First-principles data

* monoclinic O$_{2}$Zr (P2$_{1}$/c), Y dopant on a Zr site (YZr), charge 0, spin 1/2, about C1 symmetry, nucleus: Zr with 7 O at 2.05 to 2.25 Å, 2.17 Å from the atom with the most spin: DD-PBE0 on HSE06 geometries (remark: a lower, rearranged state exists) quadrupole coupling eQVzz/h of ⁹¹Zr 17.1 MHz, net spin on the atom (in its Voronoi cell) -0.015 electrons
* HfO$_{4}$Zr (Pc), Co dopant on a Hf site (CoHf), polar orthorhombic phase, Hf and Zr in alternate (001) planes, charge -2, spin 3/2, about C1 symmetry, nucleus: Zr with 7 O at 1.98 to 2.29 Å, 3.6 Å from the atom with the most spin: DD-PBE0 on HSE06 geometries (remark: not checked against measurements; the sign means little, as η is near 1) quadrupole coupling eQVzz/h of ⁹¹Zr -28.3 MHz